BeMg4Se5 (#82), temperature: 300; r2SCAN+rVV10; κ_L along the highest-κ direction at 300 K (r2SCAN, BTE) 16.56 W m⁻¹ K⁻¹; r2SCAN-BTE orientationally averaged lattice thermal conductivity at 300 K in the isotopically pure limit 17.23 W m⁻¹ K⁻¹; 4-phonon to total scattering rate ratio for heat-carrying modes (phonon BTE, r2SCAN, 300 K) 12.2 %; phonon MFP at 50% of cumulative κ_L at 300 K from the Boltzmann transport equation with r2SCAN 165.8 nm; BTE-calculated LTC along the a axis at 300 K using r2SCAN 16.56 W m⁻¹ K⁻¹; BTE-calculated b-direction phonon thermal conductivity κ_ph at 300 K in r2SCAN 16.56 W m⁻¹ K⁻¹
Cd3BeSe4 (P-43m); r2SCAN+rVV10; κ_L along the highest-κ direction at 300 K (r2SCAN, BTE) 5.17 W m⁻¹ K⁻¹
MgY3LiAs4 (#160), temperature: 300; r2SCAN+rVV10; κ_L along the highest-κ direction at 300 K (r2SCAN, BTE) 12.17 W m⁻¹ K⁻¹; r2SCAN-BTE orientationally averaged lattice thermal conductivity at 300 K in the isotopically pure limit 11.10 W m⁻¹ K⁻¹; 4-phonon to total scattering rate ratio for heat-carrying modes (phonon BTE, r2SCAN, 300 K) 9.3 %; phonon MFP at 50% of cumulative κ_L at 300 K from the Boltzmann transport equation with r2SCAN 38.9 nm; BTE-calculated LTC along the a axis at 300 K using r2SCAN 12.17 W m⁻¹ K⁻¹; BTE-calculated b-direction phonon thermal conductivity κ_ph at 300 K in r2SCAN 12.17 W m⁻¹ K⁻¹
AlBe2CuS4 (#82), temperature: 300; DFT-r2SCAN; κ_L along the highest-κ direction at 300 K (r2SCAN, BTE) 15.60 W m⁻¹ K⁻¹; r2SCAN-BTE orientationally averaged lattice thermal conductivity at 300 K in the isotopically pure limit 15.70 W m⁻¹ K⁻¹; 4-phonon to total scattering rate ratio for heat-carrying modes (phonon BTE, r2SCAN, 300 K) 9.3 %; phonon MFP at 50% of cumulative κ_L at 300 K from the Boltzmann transport equation with r2SCAN 296.0 nm; BTE-calculated LTC along the a axis at 300 K using r2SCAN 15.60 W m⁻¹ K⁻¹; BTE-calculated b-direction phonon thermal conductivity κ_ph at 300 K in r2SCAN 15.60 W m⁻¹ K⁻¹
ordered Zr0.5Ti0.5Ru2Ge (#123), temperature: 300; DFT-r2SCAN; κ_L along the highest-κ direction at 300 K (r2SCAN, BTE) 17.50 W m⁻¹ K⁻¹; r2SCAN-BTE orientationally averaged lattice thermal conductivity at 300 K in the isotopically pure limit 20.85 W m⁻¹ K⁻¹; 4-phonon to total scattering rate ratio for heat-carrying modes (phonon BTE, r2SCAN, 300 K) 9.0 %; phonon MFP at 50% of cumulative κ_L at 300 K from the Boltzmann transport equation with r2SCAN 26.5 nm; BTE-calculated LTC along the a axis at 300 K using r2SCAN 17.50 W m⁻¹ K⁻¹; BTE-calculated b-direction phonon thermal conductivity κ_ph at 300 K in r2SCAN 17.50 W m⁻¹ K⁻¹
AlC2P (#115), temperature: 300, grain: 20; DFT-r2SCAN; κ_L along the highest-κ direction at 300 K (r2SCAN, BTE) 298.11 W m⁻¹ K⁻¹; r2SCAN-BTE orientationally averaged lattice thermal conductivity at 300 K in the isotopically pure limit 280.29 W m⁻¹ K⁻¹; 4-phonon to total scattering rate ratio for heat-carrying modes (phonon BTE, r2SCAN, 300 K) 2.0 %; phonon MFP at 50% of cumulative κ_L at 300 K from the Boltzmann transport equation with r2SCAN 217.1 nm; BTE-calculated LTC along the a axis at 300 K using r2SCAN 298.11 W m⁻¹ K⁻¹; BTE-calculated b-direction phonon thermal conductivity κ_ph at 300 K in r2SCAN 298.11 W m⁻¹ K⁻¹
chalcopyrite zinc tin nitride; r2SCAN+rVV10; κ_L along the highest-κ direction at 300 K (r2SCAN, BTE) 54.85 W m⁻¹ K⁻¹; κ_L enhancement of the isotopically pure crystal over natural abundance at 300 K in r2SCAN with van der Waals interactions 16.5 %
lead tungsten oxide-III (#14), temperature: 300; DFT-r2SCAN; κ_L along the highest-κ direction at 300 K (r2SCAN, BTE) 0.93 W m⁻¹ K⁻¹; r2SCAN-BTE orientationally averaged lattice thermal conductivity at 300 K in the isotopically pure limit 0.77 W m⁻¹ K⁻¹; 4-phonon to total scattering rate ratio for heat-carrying modes (phonon BTE, r2SCAN, 300 K) 15.1 %; phonon MFP at 50% of cumulative κ_L at 300 K from the Boltzmann transport equation with r2SCAN 1.2 nm; BTE-calculated LTC along the a axis at 300 K using r2SCAN 0.58 W m⁻¹ K⁻¹; BTE-calculated b-direction phonon thermal conductivity κ_ph at 300 K in r2SCAN 0.93 W m⁻¹ K⁻¹
ordered Hg0.5Cd0.25Zn0.25Te (#111), temperature: 300; r2SCAN+rVV10; κ_L along the highest-κ direction at 300 K (r2SCAN, BTE) 0.99 W m⁻¹ K⁻¹; r2SCAN-BTE orientationally averaged lattice thermal conductivity at 300 K in the isotopically pure limit 0.88 W m⁻¹ K⁻¹; r2SCAN+rVV10 four-phonon scattering fraction for heat-carrying modes at 300 K 38 %; phonon MFP at 50% of cumulative κ_L at 300 K from the Boltzmann transport equation with r2SCAN 9.7 nm; BTE-calculated LTC along the a axis at 300 K using r2SCAN 0.99 W m⁻¹ K⁻¹; BTE-calculated b-direction phonon thermal conductivity κ_ph at 300 K in r2SCAN 0.99 W m⁻¹ K⁻¹
InGaS2 (Pmn21), temperature: 300; r2SCAN+rVV10; κ_L along the highest-κ direction at 300 K (r2SCAN, BTE) 9.12 W m⁻¹ K⁻¹; r2SCAN-BTE orientationally averaged lattice thermal conductivity at 300 K in the isotopically pure limit 6.85 W m⁻¹ K⁻¹; 4-phonon to total scattering rate ratio for heat-carrying modes (phonon BTE, r2SCAN, 300 K) 5.0 %; phonon MFP at 50% of cumulative κ_L at 300 K from the Boltzmann transport equation with r2SCAN 92.8 nm; BTE-calculated LTC along the a axis at 300 K using r2SCAN 9.12 W m⁻¹ K⁻¹; BTE-calculated b-direction phonon thermal conductivity κ_ph at 300 K in r2SCAN 3.42 W m⁻¹ K⁻¹
tetragonal lanthanum orthovanadate, temperature: 300; DFT-r2SCAN; κ_L along the highest-κ direction at 300 K (r2SCAN, BTE) 10.08 W m⁻¹ K⁻¹; r2SCAN-BTE orientationally averaged lattice thermal conductivity at 300 K in the isotopically pure limit 8.10 W m⁻¹ K⁻¹; 4-phonon to total scattering rate ratio for heat-carrying modes (phonon BTE, r2SCAN, 300 K) 7.6 %; phonon MFP at 50% of cumulative κ_L at 300 K from the Boltzmann transport equation with r2SCAN 37.5 nm; BTE-calculated LTC along the a axis at 300 K using r2SCAN 7.10 W m⁻¹ K⁻¹; BTE-calculated b-direction phonon thermal conductivity κ_ph at 300 K in r2SCAN 7.10 W m⁻¹ K⁻¹
V2O5 (C2/m); r2SCAN+rVV10; κ_L along the highest-κ direction at 300 K (r2SCAN, BTE) 11.76 W m⁻¹ K⁻¹
thallium indium selenide (#160), temperature: 300; r2SCAN+rVV10; κ_L along the highest-κ direction at 300 K (r2SCAN, BTE) 1.24 W m⁻¹ K⁻¹; r2SCAN-BTE orientationally averaged lattice thermal conductivity at 300 K in the isotopically pure limit 1.13 W m⁻¹ K⁻¹; 4-phonon to total scattering rate ratio for heat-carrying modes (phonon BTE, r2SCAN, 300 K) 13.9 %; phonon MFP at 50% of cumulative κ_L at 300 K from the Boltzmann transport equation with r2SCAN 6.2 nm; BTE-calculated LTC along the a axis at 300 K using r2SCAN 1.24 W m⁻¹ K⁻¹; BTE-calculated b-direction phonon thermal conductivity κ_ph at 300 K in r2SCAN 1.24 W m⁻¹ K⁻¹
RbGaSi7Te12 (P1), temperature: 300; DFT-r2SCAN; κ_L along the highest-κ direction at 300 K (r2SCAN, BTE) 0.27 W m⁻¹ K⁻¹; r2SCAN-BTE orientationally averaged lattice thermal conductivity at 300 K in the isotopically pure limit 0.24 W m⁻¹ K⁻¹; 4-phonon to total scattering rate ratio for heat-carrying modes (phonon BTE, r2SCAN, 300 K) 28.6 %; phonon MFP at 50% of cumulative κ_L at 300 K from the Boltzmann transport equation with r2SCAN 13.4 nm; BTE-calculated LTC along the a axis at 300 K using r2SCAN 0.22 W m⁻¹ K⁻¹; BTE-calculated b-direction phonon thermal conductivity κ_ph at 300 K in r2SCAN 0.24 W m⁻¹ K⁻¹
MgNiSc6O12 (R-3), temperature: 300; DFT-r2SCAN; κ_L along the highest-κ direction at 300 K (r2SCAN, BTE) 18.16 W m⁻¹ K⁻¹; r2SCAN-BTE orientationally averaged lattice thermal conductivity at 300 K in the isotopically pure limit 17.77 W m⁻¹ K⁻¹; 4-phonon to total scattering rate ratio for heat-carrying modes (phonon BTE, r2SCAN, 300 K) 2.4 %; phonon MFP at 50% of cumulative κ_L at 300 K from the Boltzmann transport equation with r2SCAN 70.9 nm; BTE-calculated LTC along the a axis at 300 K using r2SCAN 17.46 W m⁻¹ K⁻¹; BTE-calculated b-direction phonon thermal conductivity κ_ph at 300 K in r2SCAN 17.46 W m⁻¹ K⁻¹
Hf7CeO16 (#111), temperature: 300; DFT-r2SCAN; κ_L along the highest-κ direction at 300 K (r2SCAN, BTE) 9.03 W m⁻¹ K⁻¹; r2SCAN-BTE orientationally averaged lattice thermal conductivity at 300 K in the isotopically pure limit 7.52 W m⁻¹ K⁻¹; 4-phonon to total scattering rate ratio for heat-carrying modes (phonon BTE, r2SCAN, 300 K) 9.2 %; phonon MFP at 50% of cumulative κ_L at 300 K from the Boltzmann transport equation with r2SCAN 31.5 nm; BTE-calculated LTC along the a axis at 300 K using r2SCAN 9.03 W m⁻¹ K⁻¹; BTE-calculated b-direction phonon thermal conductivity κ_ph at 300 K in r2SCAN 9.03 W m⁻¹ K⁻¹
CuLuO2 (#166), temperature: 300, grain: 20; DFT-r2SCAN; κ_L along the highest-κ direction at 300 K (r2SCAN, BTE) 22.14 W m⁻¹ K⁻¹; r2SCAN-BTE orientationally averaged lattice thermal conductivity at 300 K in the isotopically pure limit 20.41 W m⁻¹ K⁻¹; 4-phonon to total scattering rate ratio for heat-carrying modes (phonon BTE, r2SCAN, 300 K) 15.0 %; phonon MFP at 50% of cumulative κ_L at 300 K from the Boltzmann transport equation with r2SCAN 168.1 nm; BTE-calculated LTC along the a axis at 300 K using r2SCAN 19.25 W m⁻¹ K⁻¹; BTE-calculated b-direction phonon thermal conductivity κ_ph at 300 K in r2SCAN 19.25 W m⁻¹ K⁻¹
AlSiS3 (R-3), temperature: 300; r2SCAN+rVV10; κ_L along the highest-κ direction at 300 K (r2SCAN, BTE) 18.73 W m⁻¹ K⁻¹; r2SCAN-BTE orientationally averaged lattice thermal conductivity at 300 K in the isotopically pure limit 13.50 W m⁻¹ K⁻¹; 4-phonon to total scattering rate ratio for heat-carrying modes (phonon BTE, r2SCAN, 300 K) 4.0 %; phonon MFP at 50% of cumulative κ_L at 300 K from the Boltzmann transport equation with r2SCAN 58.9 nm; BTE-calculated LTC along the a axis at 300 K using r2SCAN 18.73 W m⁻¹ K⁻¹; BTE-calculated b-direction phonon thermal conductivity κ_ph at 300 K in r2SCAN 18.73 W m⁻¹ K⁻¹
CuBiBaTe3 (#62), temperature: 300; DFT-r2SCAN; κ_L along the highest-κ direction at 300 K (r2SCAN, BTE) 1.06 W m⁻¹ K⁻¹; r2SCAN-BTE orientationally averaged lattice thermal conductivity at 300 K in the isotopically pure limit 0.66 W m⁻¹ K⁻¹; 4-phonon to total scattering rate ratio for heat-carrying modes (phonon BTE, r2SCAN, 300 K) 7.8 %; phonon MFP at 50% of cumulative κ_L at 300 K from the Boltzmann transport equation with r2SCAN 12.1 nm; BTE-calculated LTC along the a axis at 300 K using r2SCAN 0.50 W m⁻¹ K⁻¹; BTE-calculated b-direction phonon thermal conductivity κ_ph at 300 K in r2SCAN 1.06 W m⁻¹ K⁻¹
dipotassium hexafluoronickelate (#166), temperature: 300; DFT-r2SCAN; κ_L along the highest-κ direction at 300 K (r2SCAN, BTE) 1.03 W m⁻¹ K⁻¹; r2SCAN-BTE orientationally averaged lattice thermal conductivity at 300 K in the isotopically pure limit 0.91 W m⁻¹ K⁻¹; 4-phonon to total scattering rate ratio for heat-carrying modes (phonon BTE, r2SCAN, 300 K) 22.0 %; phonon MFP at 50% of cumulative κ_L at 300 K from the Boltzmann transport equation with r2SCAN 6.2 nm; BTE-calculated LTC along the a axis at 300 K using r2SCAN 1.03 W m⁻¹ K⁻¹; BTE-calculated b-direction phonon thermal conductivity κ_ph at 300 K in r2SCAN 1.03 W m⁻¹ K⁻¹
GeSi4C5 (I-4), temperature: 300; DFT-r2SCAN; κ_L along the highest-κ direction at 300 K (r2SCAN, BTE) 166.27 W m⁻¹ K⁻¹; r2SCAN-BTE orientationally averaged lattice thermal conductivity at 300 K in the isotopically pure limit 195.86 W m⁻¹ K⁻¹; 4-phonon to total scattering rate ratio for heat-carrying modes (phonon BTE, r2SCAN, 300 K) 0.9 %; phonon MFP at 50% of cumulative κ_L at 300 K from the Boltzmann transport equation with r2SCAN 718.3 nm; BTE-calculated LTC along the a axis at 300 K using r2SCAN 166.27 W m⁻¹ K⁻¹; BTE-calculated b-direction phonon thermal conductivity κ_ph at 300 K in r2SCAN 166.27 W m⁻¹ K⁻¹
TiGeO4 (#65), temperature: 300; r2SCAN+rVV10; κ_L along the highest-κ direction at 300 K (r2SCAN, BTE) 31.36 W m⁻¹ K⁻¹; r2SCAN-BTE orientationally averaged lattice thermal conductivity at 300 K in the isotopically pure limit 22.58 W m⁻¹ K⁻¹; 4-phonon to total scattering rate ratio for heat-carrying modes (phonon BTE, r2SCAN, 300 K) 5.0 %; phonon MFP at 50% of cumulative κ_L at 300 K from the Boltzmann transport equation with r2SCAN 29.7 nm; BTE-calculated LTC along the a axis at 300 K using r2SCAN 16.08 W m⁻¹ K⁻¹; BTE-calculated b-direction phonon thermal conductivity κ_ph at 300 K in r2SCAN 19.12 W m⁻¹ K⁻¹
NiLaSbO6 (#149), temperature: 300, grain: 20; DFT-r2SCAN; κ_L along the highest-κ direction at 300 K (r2SCAN, BTE) 9.68 W m⁻¹ K⁻¹; r2SCAN-BTE orientationally averaged lattice thermal conductivity at 300 K in the isotopically pure limit 9.02 W m⁻¹ K⁻¹; 4-phonon to total scattering rate ratio for heat-carrying modes (phonon BTE, r2SCAN, 300 K) 4.2 %; phonon MFP at 50% of cumulative κ_L at 300 K from the Boltzmann transport equation with r2SCAN 28.0 nm; BTE-calculated LTC along the a axis at 300 K using r2SCAN 9.68 W m⁻¹ K⁻¹; BTE-calculated b-direction phonon thermal conductivity κ_ph at 300 K in r2SCAN 9.68 W m⁻¹ K⁻¹
InSbTe (#62), temperature: 300; DFT-r2SCAN; κ_L along the highest-κ direction at 300 K (r2SCAN, BTE) 6.91 W m⁻¹ K⁻¹; r2SCAN-BTE orientationally averaged lattice thermal conductivity at 300 K in the isotopically pure limit 3.68 W m⁻¹ K⁻¹; 4-phonon to total scattering rate ratio for heat-carrying modes (phonon BTE, r2SCAN, 300 K) 12.0 %; phonon MFP at 50% of cumulative κ_L at 300 K from the Boltzmann transport equation with r2SCAN 39.8 nm; BTE-calculated LTC along the a axis at 300 K using r2SCAN 2.62 W m⁻¹ K⁻¹; BTE-calculated b-direction phonon thermal conductivity κ_ph at 300 K in r2SCAN 6.91 W m⁻¹ K⁻¹